Calculated properties

| crystal | symmetry | case | theory | remark | result |
|---|---|---|---|---|---|
| ordered Ga0.875Al0.125As | F-43m | Pd_Al, chemically ordered alloy | HSE06 | spin-orbit coupling matters here, and is left out; less sure for a partly filled d or f shell | trap level E_t − E_v (0/+1) 0.18 eV; trap depth E_c − E_t (0/+1) 1.30 eV; trap level E_t − E_v (−1/0) 0.61 eV; trap depth E_c − E_t (−1/0) 0.88 eV |
| zinc-blende gallium monoarsenide | F-43m | Ta_Ga, lowest-energy structure taken separately for each charge | r2SCAN | - | trap level E_t − E_v (0/+1) 0.37 eV; linear pressure coefficient of ε(+1/0) − E_VBM -9 meV/GPa; pressure coefficient of the (+1/0) transition level relative to the conduction band, as depth below the CBM 119 meV/GPa |
| beta-gallium sesquioxide | - | Mo_Ga, Ga site, CN = 6 (O), d_avg = 2.00 Å, M = 0 μB (q = +3), 1 μB (q = +2), metastable at q = +3 | DD-r2SCAN | - | trap level E_t − E_v (+2/+3) 1.61 eV; trap depth E_c − E_t (+2/+3) 3.93 eV |
| 4H-SiC | P63mc | B on Si's site next to Sc on Si's site, in its lowest form at each charge | HSE06 | the pair may not be bound; not checked against measurements | trap level E_t − E_v (−2/−1) 1.49 eV; linear pressure coefficient of ε(-1/-2) − E_VBM 8 meV/GPa; pressure coefficient of the (-1/-2) transition level relative to the conduction band, as depth below the CBM -6 meV/GPa |
| alpha-quartz silicon(IV) oxide | P3221 | (Vac_O + H_i) complex, net magnetization 0 μB (q = +3), 1 μB (q = +2) | DD-r2SCAN | one charge is never the lowest (negative U); the pair isn't bound at some charges; an unsure charge correction | trap level E_t − E_v (+2/+3) 4.84 eV; trap depth E_c − E_t (+2/+3) 5.74 eV |
| hexagonal lanthanum sesquioxide | - | N_O, total magnetic moment 0 μB for q = +7 and 1 μB for q = +6, metastable configuration at q = +7 | HISS | it has rearranged away from the named sites; one charge is never the lowest (negative U); an unsure charge correction; the host itself traps this carrier about as well; this method missed its lab check | trap level E_t − E_v (+6/+7) 0.39 eV; trap depth E_c − E_t (+6/+7) 5.50 eV |
| tetragonal rutile tin(IV) oxide | - | (In_Sn + In_Sn) complex, lowest-energy structure taken separately for each charge | HSE06 | not checked against measurements | trap level E_t − E_v (−1/0) 0.61 eV; linear pressure coefficient of ε(0/-1) − E_VBM -4 meV/GPa; pressure coefficient of the (0/-1) transition level relative to the conduction band, as depth below the CBM 59 meV/GPa |
| cubic boron monoarsenide | F-43m | Te_As | DD-RSH-CAM + a hydrogenic model with r2SCAN's band mass | this method missed its lab check | trap level E_t − E_v (0/+1) 1.75 eV; trap depth E_c − E_t (0/+1) 0.05 eV |
| magnesium monoxide | Fm-3m | Pt_Mg, net magnetization 1 μB (q = +1), 2 μB (q = 0) | r2SCAN | this method missed its lab check | trap level E_t − E_v (0/+1) 2.56 eV; trap depth E_c − E_t (0/+1) 3.13 eV |
| alpha-aluminium trifluoride | - | Nb_Al | DD-RSH-CAM | less sure for a partly filled d or f shell; the host's gap may be too wide | trap level E_t − E_v (+1/+2) 6.17 eV; trap depth E_c − E_t (+1/+2) 9.35 eV; trap level E_t − E_v (0/+1) 8.78 eV; trap depth E_c − E_t (0/+1) 6.75 eV; trap level E_t − E_v (−1/0) 12.04 eV; trap depth E_c − E_t (−1/0) 3.49 eV |
| zinc-blende GaP | F-43m | K on Ga's site | r2SCAN with HSE06 band edges | - | trap level E_t − E_v (−2/−1) 1.30 eV; trap depth E_c − E_t (−2/−1) 0.96 eV |
| monoclinic hafnium(IV) oxide | - | (C_O + La_Hf) complex, O site, CN = 4 (Hf), d_avg = 2.20 Å, M = 0 μB (q = -1), 1 μB (q = -2), metastable at q = -1 | DD-r2SCAN | a lower electronic state was found | trap level E_t − E_v (−2/−1) 2.99 eV; trap depth E_c − E_t (−2/−1) 3.59 eV |
| elemental silicon-I | - | (S_Si + Sn_Si) complex, lowest-energy structure taken separately for each charge | HSE06 | - | trap level E_t − E_v (0/+1) 0.94 eV; linear pressure coefficient of ε(+1/0) − E_VBM -8 meV/GPa; pressure coefficient of the (+1/0) transition level relative to the conduction band, as depth below the CBM -10 meV/GPa |
| disilicon dinitride oxide | Cmc21 | (F_O + F_O) complex, lowest-energy structure taken separately for each charge | HSE06 | the pair may not be bound; its two charges lie on unlike sites or axes; not checked against measurements | trap level E_t − E_v (0/+2) 3.29 eV; linear pressure coefficient of ε(+2/0) − E_VBM -10 meV/GPa; pressure coefficient of the (+2/0) transition level relative to the conduction band, as depth below the CBM 68 meV/GPa |
| interstitial metal atom, Zr, in a-SiN:H with hydrogen concentration of 20 at.% | - | cell average, taking the minimum-energy configuration from each cell | r2SCAN | not checked against measurements; the glass is a bond-switching model | trap level E_t − E_v (+2/+4) 0.16 eV |
| ZrSiO4 | I41/amd | F on O's site next to a vacancy of O, in its lowest form at each charge | HSE06 | not checked against measurements | trap level E_t − E_v (+1/+3) 3.32 eV; linear pressure coefficient of ε(+3/+1) − E_VBM -25 meV/GPa; pressure coefficient of the (+3/+1) transition level relative to the conduction band, as depth below the CBM 52 meV/GPa |
| wurtzite ZnO | P63mc | Li on Zn's site next to Li on Zn's site, in its lowest form at each charge | HSEsol | the pair may not be bound; not checked against measurements | trap level E_t − E_v (−2/−1) 0.95 eV; linear pressure coefficient of ε(-1/-2) − E_VBM -16 meV/GPa; pressure coefficient of the (-1/-2) transition level relative to the conduction band, as depth below the CBM 31 meV/GPa |
| Al7BN8 | Cm | Sc_Al, ordered alloy, Wyckoff position 4b, coordinated by 4 N at an average distance of 1.90 Å | r2SCAN with HSE06 band edges | less sure for a partly filled d or f shell; a charge may not be stable; the carriers may be the host's own; the host's gap may be too narrow | trap level E_t − E_v (−2/−1) 4.88 eV; trap depth E_c − E_t (−2/−1) 0.21 eV |
| adsorbed O atom (O_ad) on free-standing monolayer 1T-ZrS2 | - | - | HSE06 | the same atoms are lower as another defect; one charge is never the lowest in HSE06 (negative U); such values missed their lab check | trap level E_t − E_v (−1/0) 2.16 eV; trap depth E_c − E_t (−1/0) -0.11 eV; Fermi-level position of the 0/-1 charge-state transition, with the vacuum level as zero -4.95 eV; trap level E_t − E_v (−2/−1) 1.99 eV; trap depth E_c − E_t (−2/−1) 0.07 eV; Fermi-level position of the -1/-2 charge-state transition, with the vacuum level as zero -5.12 eV |
| wurtzite aluminium nitride | P63mc | (Si_Al + Vac_N) complex, net magnetization 0 μB (q = 0), 1 μB (q = -1) | HISS | this method missed its lab check | trap level E_t − E_v (−1/0) 5.34 eV; trap depth E_c − E_t (−1/0) 1.28 eV |
| α-SnO | P4/nmm | interstitial Cu | DD-RSH-CAM + a hydrogenic model with r2SCAN's band mass | an unsure finite-size correction; a lower state may be missing; less sure for a partly filled d or f shell; the host's gap may be too wide; this method missed its lab check | trap level E_t − E_v (0/+1) 0.55 eV |
| an extra Mg atom in hydrogenated amorphous carbon (a-C:H) with 36% H | - | mean over cells' lowest sites | r2SCAN | not checked against measurements; the glass is a bond-switching model; charge or spin leaves the guest in some cells | trap level E_t − E_v (0/+1) 0.73 eV |
| rhombohedral lanthanum aluminium oxide | R-3c | (Hf_Al + Sr_La) complex, lowest-energy structure taken separately for each charge | HSE06 | not checked against measurements | trap level E_t − E_v (0/+1) 0.11 eV |
| single interstitial Ta atom in a-SiO2 | - | cell average, taking the minimum-energy configuration from each cell | r2SCAN | not checked against measurements; a learned potential made the glass | trap level E_t − E_v (+2/+3) 1.18 eV; trap level E_t − E_v (+1/+2) 2.10 eV; trap level E_t − E_v (0/+1) 3.32 eV |